Simulation summary

Mo3ReS4Se4 in #44, W_Mo center (next to 4 S and 2 Se), site fraction 1/6 | rVV10 | ΔE_sub: 0.31 eV
cubic magnesium silicide | r2SCAN+D3(BJ) | computed widest gap in the density of states around EF: 0.424 eV | computed energy separation between the highest filled and lowest empty states: 0.424 eV [measured: band gap = 0.77 eV (antifluorite, 0 K, indirect)]
Hf5Ru4Zn in P4/mmm | r2SCAN+SOC (remark: doubtful: it includes the strain energy of another functional's geometry) | E_f: -0.74 eV atom⁻¹
TiMnO4 in #119, Fe_Mn center, site fraction 1/5 | PBEsol+U | total magnetic moment per cell: 16 μ_B | maximum spin magnetic moment on a single atom: 3.811 μ_B
Mg2Hf2Ti in I4/mmm, neutral Hf vacancy, 25-atom cell, from the pure elements | HSE06 hybrid DFT (remark: doubtful: it includes the strain energy of another functional's geometry) | formation enthalpy: 2.04 eV
Mn3Ga2Al (100) in #65, 5.7 Å thick layer | r2SCAN meta-GGA | average DOS within approximately ±0.2 eV of the Fermi level: 0.558 states/eV per atom | degree of spin polarisation around EF: -44.43 % | maximum spin magnetic moment on a single atom: 3.929 μ_B
LaCoNiAs2 in #119 | r2SCAN meta-GGA | average DOS within approximately ±0.2 eV of the Fermi level: 0.639 states/eV per atom | degree of spin polarisation around EF: -37.79 % | maximum spin magnetic moment on a single atom: 1.269 μ_B
Mo2Al in #164, Al_Mo⁰ center, supercell of 27 atoms | OFR2 | average DOS within approximately ±0.4 eV of the Fermi level: 0.485 states/eV per atom
ZrFe3B2 in #191, N_B center, site fraction 1/12 | DFT (PBEsol) | ΔE_sub: 0.50 eV
H8CdCuO4Cl4 in P-1, N substituting for O (2-fold site), 1 in 8 | DFT (PBEsol) | cell parameter a: 3.961 Å | b lattice parameter: 6.953 Å | unit cell dimension c: 8.610 Å | avg. dopant–NN distance (2 neighbors): 1.037 Å | volume change per atom: 1.309 %
kagome metal potassium vanadium antimonide, Va_Sb⁰ center (3-fold site), pure-element reservoirs, 27-atom supercell | r2SCAN meta-GGA | formation enthalpy: 0.80 eV
Ti2MnRh2AuAlGa in #24 | r2SCAN+rVV10 | E_f: -0.67 eV atom⁻¹
TiP2O6F2 in #164, sheet, layer count 2 | r2SCAN+D3(BJ) | cleavage energy Ecl: 0.29 J/m^2
RuNi2Cu (11-20) in #160, 6.4 Å thick layer | HSE06 hybrid DFT (remark: doubtful: it includes the strain energy of another functional's geometry) | surface energy per unit area: 1.70 J/m^2
Sr2AuCu (010) in #11, 8.9 Å thick layer | SOGGA | work function φ: 2.76 eV
ferroelectric lithium tantalate | DD-r2SCANH | computed widest gap in the density of states around EF: 5.898 eV | computed energy separation between the highest filled and lowest empty states: 5.898 eV [measured: band gap = 4.7 eV]
Sc4In2O (001) in #139, 22.6 Å thick layer | vdW-DF (remark: doubtful: it includes the strain energy of another functional's geometry) | surface energy per unit area: 0.79 J/m^2
NbCo in #11 | DFT (PBEsol) | average DOS within approximately ±0.4 eV of the Fermi level: 0.815 states/eV per atom
ScZnGaAl in #47, Al_Sc⁰ center, pure-element reservoirs, 32-atom supercell | DFT (PBEsol) | formation enthalpy: 2.72 eV
LaRhAl5 in P4/mmm, Ga substituting for Al (3-fold site), 1 in 20 | DFT (PBEsol) | ΔE_sub: 0.00 eV
TaNbSnTe6 in #8 | rVV10 | average DOS within approximately ±0.4 eV of the Fermi level: 0.562 states/eV per atom | Voigt–Reuss–Hill shear modulus: 15.97 GPa | polycrystalline Young's modulus (Hill): 41.30 GPa | highest zone-center phonon frequency of the computed cell: 216.7 cm⁻¹ | formation energy referenced to the C2/m phases of Ta2SnTe6 and Nb2SnTe6: -0.476 meV per atom | Voigt-Reuss-Hill Poisson ratio ν_VRH: 0.293
Mg2Cd2S3Se in #123 | r2SCAN meta-GGA | Voigt–Reuss–Hill shear modulus: 44.14 GPa | polycrystalline Young's modulus (Hill): 111.6 GPa | C11: 138.3 GPa | C12: 48.45 GPa | C13: 49.42 GPa | C33: 138.7 GPa
stannite copper cadmium tin sulfide in #121, Bi_Cd center, site fraction 1/4 | MACE-MPA-0+D3(BJ) (machine-learned potential) | ΔE_sub: 1.50 eV
Ca2MnNi4As3 in #115, V_Ni⁰ center (site 2 of 3), supercell of 30 atoms | DFT (PBEsol) (remark: not the ground state) | average DOS within approximately ±0.4 eV of the Fermi level: 0.645 states/eV per atom | degree of spin polarisation around EF: 3.55 % | total magnetic moment per cell: 10.87 μ_B | maximum spin magnetic moment on a single atom: 3.360 μ_B
V5Ga3 in #69, Va_Ga⁰ center (10-fold site), supercell of 32 atoms | HSE06 hybrid DFT | average DOS within approximately ±0.4 eV of the Fermi level: 0.457 states/eV per atom
Ti2Ru3Ga in P4/mmm, (110) surface, 8.6 Å film | HSE12s | average DOS within approximately ±0.2 eV of the Fermi level: 0.460 states/eV per atom
SrAcO2I in #107 | DFT (PBEsol) | bulk modulus B0: 35 GPa
Au2Ag3 in I4/mmm, Pt substituting for Ag (next to 4 Ag and 8 Au), 1 in 15 | DFT (PBEsol) | average DOS within approximately ±0.4 eV of the Fermi level: 0.262 states/eV per atom
Ti3AlB4 in Pmmm, neutral B vacancy (8-fold site), 32-atom cell, from the pure elements | r2SCAN meta-GGA | formation enthalpy: 2.96 eV
KGaH in C2/m, Cs substituting for K, 1 in 24 | r2SCAN+D4 | ΔE_sub: 0.22 eV
TiMo (100) in #59, 8.9 Å thick layer | r2SCAN meta-GGA | average DOS within approximately ±0.2 eV of the Fermi level: 1.308 states/eV per atom
TiMo2 in #164 | DFT (PBEsol) | bulk modulus B0: 217 GPa